First-principles data

harmonic transition-state theory on r2SCAN+rVV10//rev-vdW-DF2 predicts that the reaction NbCp2* → Nb(cyclo[CCHCHCHCH])(Cp)* + H* on Si-terminated NbSi2(10-12) (remark: the same calculation in rev-vdW-DF2 missed its lab check on barriers) has a log10 of the forward rate constant in s⁻¹ (200 °C) of 10.0, a log10 of the forward rate constant in s⁻¹ (300 °C) of 10.6, a log10 of the forward rate constant in s⁻¹ (400 °C) of 11.1 and a log10 of the backward rate constant in s⁻¹ (300 °C, per site at unit coverages) of 3.5.

LAK on r2SCAN geometries predicts that an O atom (bonded to 1 In and 2 Ga; to 1 In, 2 Ga and 1 Zn without the defect; 3.44 Å from the defect) at interstitial H (charge -1; as H on metal; nearest metals Ga at 1.7 Å, Zn at 1.8 Å, Ga at 2.5 Å, In at 2.9 Å and In at 3.2 Å) in amorphous InGaZnO₄ generated with a cooling rate of 3 K/ps (remark: such values missed their lab check; a learned potential made the glass; usually not the lowest form at this charge) has a quadrupole coupling C_Q of ¹⁷O of 4.24 MHz.

DFT (r2SCAN) gives a recoiling Ge atom in germanium (Ge) (space group Fd3̄m, cubic) (bonded to 4 Ge, 144-atom cell at 0 K, kicked along [-1 -0.32 -0.49], 54° from pointing at a bonded neighbour, on a line that passes 0.6 Å from the Ge atom 4.7 Å ahead, one trajectory after a recoil of 14.3 eV) (remark: not checked against measurements) a potential energy over the perfect crystal's (at the trajectory's highest frame) of 12.05 eV.

ωB97M-V//r2SCAN+rVV10 with a CCSD(T) cluster correction predicts that the reaction Cl* + SiMe3(NMe2) → NMe2* + SiMe3Cl (SiMe3(NMe2) = (dimethylamino)trimethylsilane) on Cl- and NH-capped β-Si₃N₄(0001) (6.0 and 6.0 sites/nm², respectively) (1.50 nm² cell) (remark: r2SCAN+rVV10 missed its lab check on barriers; the saddle covers only part of the step) has a transition-state energy (relative to the separated reactants) of 3.33 eV.

RPBE gives a single Cu atom adsorbed on the Ru(0001) surface at 1/4 ML N coverage (remark: not checked against measurements; the added element's arrangement is assumed) a hopping diffusion barrier in the easiest direction of 0.220 eV.

binary-encounter-Bethe (BEB) theory on Hartree-Fock orbitals with an ωB97M-V threshold gives gaseous GeHCl2 (name: dichlorogermyl radical) (remark: not checked against measurements) an electron energy at the peak of the ionization cross section of 66 eV.

LAK on r2SCAN geometries gives an O atom (bonded to 2 In and 1 Zn; 3.49 Å from the defect) at an O vacancy holding two H (charge +2; as one H on metal and a hydroxyl; the missing O was bonded to 3 In and 1 Ga; nearest metals Ga at 1.8 Å, In at 2.3 Å, In at 2.3 Å, In at 2.3 Å and In at 3.5 Å) in amorphous indium gallium zinc oxide with an atomic ratio of In:Ga:Zn = 5:1:3 (remark: such values missed their lab check; a learned potential made the glass) a quadrupole coupling C_Q of ¹⁷O of 2.09 MHz.

DFT-PBEsol gives Si substituting for Ni at the Σ11 (113)[1-10] symmetric tilt grain boundary in fluorite NiSi2 (one antisite atom per 0.72 nm²) (remark: not checked against measurements) a segregation energy from a substitutional site in bulk NiSi2 (negative if bound) (most stable site) of -0.54 eV.

rev-vdW-DF2 gives an adlayer of PF₃ on the Si termination of Mo₃Si(110) (1.35 nm² cell) (remark: not checked against measurements) a mean adsorption energy per adsorbate (negative if bound) (5.2 per nm²) of -1.19 eV and a mean adsorption energy per adsorbate (negative if bound) (5.9 per nm²) of -1.12 eV.

rev-vdW-DF2 predicts that Mo((CH3)3CN) adsorbed on Mo/Si-terminated tetragonal MoSi2(110) has a C-N bond length within the adsorbate of 1.46 Å.

rev-vdW-DF2//r2SCAN+rVV10 gives the reaction H(g) → H(surface) on initially bare Pt(111), after adsorbing 15.0 H per nm² (0.80 nm² cell) (remark: r2SCAN+rVV10 missed its lab check; a rebuilt layer, which a real surface needn't reach; r2SCAN+rVV10's magnetism here may be an artefact) a mean reaction energy (from zero up to this coverage) of -2.82 eV.

B2GP-PLYP-D3(BJ)//ωB97X-D3(BJ) predicts that the gas-phase dissociative electron attachment e⁻ + Al(CH2SiMe3)Cl2 → Al(CH2SiMe3)Cl + Cl⁻ (remark: not checked against measurements) has a thermochemical threshold energy at 0 K of 1.53 eV.

ωB97X-D3(BJ) predicts that gaseous Sn(vinyl)⁺ (singlet, cation of: vinyltin) has a zero-point energy of 1.112 eV, a lowest harmonic wavenumber of 137 cm-1 and a highest harmonic wavenumber of 3228 cm-1.

optB88-vdW//rev-vdW-DF2 gives CH₃O* on Ni(111) (0.85 nm² cell) (remark: not checked against measurements; the surface itself rearranges; at best metastable in rev-vdW-DF2; a forced packing, past saturation) a mean formation energy per adsorbate (11.8 per nm², against CH4(g), H2O(g) and H2(g)) of 1.47 eV.

PBE0-D3(BJ)//ωB97X-D3(BJ) predicts that the reactant complex of the gas-phase protolysis IrCl(CO)3 + N2H4 → Ir(NH2NH)(CO)3 + HCl (singlet) (remark: not checked against measurements) has an enthalpy at 298 K relative to the separated reactants of -34.2 kJ/mol.

DFT (LDA) gives monoclinic (P21/c) ZrO2 with Lu on 12.5% of the cation sites and compensating vacancies on 3.12% of the O sites (stress-free, one quasi-random Zr28Lu4O62 cell) (remark: not checked against measurements) an energy relative to the polar Pca21 phase of -24.0 meV per formula unit.

DFT (r2SCAN) gives a Ga atom (bonded to 4 O; 2.78 Å from the defect) at interstitial H (charge -1; as H on metal; nearest metals In at 1.8 Å, In at 2.0 Å, Ga at 2.8 Å, In at 3.0 Å and Ga at 3.1 Å) in amorphous indium gallium oxide with an atomic In:Ga ratio of 3:1 (remark: not checked against measurements; a learned potential made the glass; usually not the lowest form at this charge; without the cell's charged background, about 0.2 eV higher per unit of positive charge; with the core hole its sign may differ) an initial-state Ga 1s binding-energy shift (relative to its element's mean in the defect-free film) of -0.30 eV and an initial-state Ga 1s binding-energy shift (relative to the same atom without the defect) of -0.18 eV.

r2SCAN on r2SCAN+rVV10 geometries predicts that an O atom (bonded to H and C, and to Zr of the surface) of intact adsorbed acetic acid on bare monoclinic-phase ZrO₂ (1̄11) substrate (coverage 0.75 per nm²) (remark: at best metastable, as a reacted form is lower) has a Bader charge of O (ground state) of -1.17 e, a Bader charge of O (with the core hole, counting its charge) of -0.90 e and an adsorbate's gain of Bader electrons with the core hole (which overstates the charge transfer) of 0.28.

hybrid DFT (HSE06) predicts that substitutional N on an O site with added H near the amorphous HfO₂/amorphous InGa₃Zn₂O₈ interface (6.4 Å into the amorphous InGa3Zn2O8 from interface 1) (remark: one site in one model; shallow levels aren't counted; the passivant doesn't stay bonded at the defect; includes a wider rearrangement of the stack; its depth differs with its charge) has a stable charge with the Fermi level at the VBM of amorphous InGa3Zn2O8 of 2 e and a stable charge with the Fermi level at the CBM of amorphous InGa3Zn2O8 of 0.00 e.

TASK predicts that interstitial C near the interface of SiO₂ with the polar 4H-SiC faces, (0001) and (000-1) (4.2 Å into the 4H-SiC from interface 1, the Si face, (0001), of 4H-SiC against SiO2, bonded to 1 C + 2 Si at charge +2, bonded to 1 C + 3 Si at charge -2) (remark: one site in one model; a lower state of another sort isn't counted; its depth differs with its charge; the same calculation in HSE06 missed its lab check) has an effective correlation energy U (charge 0) of 0.81 eV and an effective correlation energy U (charge -1) of 0.75 eV.

optB88-vdW//rev-vdW-DF2 predicts that the reaction MoF* → Mo* + F* on Mo(321) precovered with 5.4 F per nm² (1.11 nm² cell) (remark: the same calculation in rev-vdW-DF2 missed its lab check on clean surfaces' barriers; the layer rearranges into a higher form than its reference, and a lower one may exist) has an activation barrier from the adsorbed reactant of 0.61 eV.

HSE06 + Boltzmann transport with a constant mean free path predicts that Zr2Au2In (space group P4/mbm) (r2SCAN structure) (remark: the same calculation in r2SCAN missed its lab check; so anisotropic that a polycrystal's value can lie far from the mean) has an apparent carrier density from the size of the mean Hall coefficient at 295 K of 5.72 ×10²² cm⁻³ and a Hall mobility at 295 K per nm of mean free path of 0.564 cm²/(V s).

HSE06 (partly with r2SCAN force constants) + T-matrix and Boltzmann transport predicts that Sn substituting for Hf in monoclinic hafnium dioxide (space group P2₁/c, monoclinic) (neutral, averaged over directions) (remark: the same calculation in r2SCAN missed its lab check; the host's anharmonic force constants fit less well than usual) has a lattice thermal conductivity at 300 K (1e17 defects/cm³) of 13.1 W/(m K), a lattice thermal conductivity at 300 K (1e18 defects/cm³) of 13.0 W/(m K), a lattice thermal conductivity at 300 K (1e19 defects/cm³) of 13.0 W/(m K), a lattice thermal conductivity at 300 K (1e20 defects/cm³) of 12.2 W/(m K) and a lattice thermal conductivity at 300 K (1e21 defects/cm³) of 8.70 W/(m K).

DFT (r2SCAN) gives an O atom (bonded to 1 In, 2 Ga and 1 Zn; 3.01 Å from the defect) at an O vacancy holding one H (charge +1; as H on metal; the missing O was bonded to 1 Ga and 3 Zn; nearest metals Ga at 1.7 Å, Zn at 1.9 Å, Zn at 2.5 Å, Zn at 2.6 Å and Zn at 3.2 Å) in amorphous indium gallium zinc oxide with an atomic ratio of In:Ga:Zn = 1:1:4 (remark: such values missed their lab check; a learned potential made the glass; includes a lasting rearrangement of the glass) a quadrupole coupling C_Q of ¹⁷O of 1.38 MHz and a field-gradient asymmetry η of 0.86.